First-principles data

ωB97M-V//ωB97X-D3(BJ) predicts that gaseous SbCl(OiPr) (name: chloro(isopropoxo)antimony) (remark: not checked against measurements) has an adiabatic electron affinity of 1.55 eV.
ωB97M-V//ωB97X-D3(BJ) predicts that gaseous BCpMe (name: (cyclopentadienyl)(methyl)boron) (remark: not checked against measurements) has an adiabatic electron affinity of 1.11 eV.
r²SCAN-D4//ωB97X-D3(BJ) gives gaseous SiCl2(PMe3) (name: dichloro(trimethylphosphine)silicon) (remark: not checked against measurements) an electron affinity (adiabatic, anion in loosely held pieces) of 0.45 eV and a vertical electron detachment energy of the weakly bound anionic fragment complex of 1.82 eV.
ωB97M-V//ωB97X-D3(BJ) gives gaseous Y(OAc)2 (name: bis(acetato)yttrium) (remark: not checked against measurements) an adiabatic electron affinity of 0.42 eV.
CCSD(T)//ωB97X-D3(BJ) predicts that gaseous InMe3(SMe2) (name: (dimethyl sulfide)trimethylindium) (remark: not checked against measurements; the ion is at best metastable; a dipole-bound anion wouldn't show in this basis) has an electron affinity (adiabatic, anion in loosely held pieces) of -0.03 eV.
ωB97M-V//ωB97X-D3(BJ) predicts that gaseous PtH(cod) (name: (1,5-cyclooctadiene)hydridoplatinum) (remark: not checked against measurements) has an adiabatic EA with rearrangement of the anion of 1.09 eV.
r²SCAN-D4//ωB97X-D3(BJ) predicts that gaseous MoCl4(NCMe)2 (name: bis(acetonitrile)tetrachloromolybdenum) (remark: not checked against measurements; the ion may have a lower form) has an adiabatic electron affinity of 2.36 eV.
ωB97M-V//ωB97X-D3(BJ) predicts that gaseous Mn(CO)(PF3) (name: carbonyl(trifluorophosphine)manganese) (remark: not checked against measurements; spin-contaminated) has an adiabatic electron affinity of 1.23 eV.
r²SCAN-D4//ωB97X-D3(BJ) gives gaseous Cr(CO)4 (name: tetracarbonylchromium) an adiabatic electron affinity of 2.01 eV.
CCSD(T)//ωB97X-D3(BJ) predicts that gaseous AlMe2(Me-amd) (name: (N,N'-dimethylacetamidinato)dimethylaluminium) (remark: not checked against measurements; the ion is at best metastable; a dipole-bound anion wouldn't show in this basis) has an adiabatic electron affinity of -0.62 eV.
ωB97M-V//ωB97X-D3(BJ) gives gaseous Co(CO)2(NMe3) (name: dicarbonyl(trimethylamine)cobalt) (remark: not checked against measurements) an adiabatic electron affinity of 0.17 eV.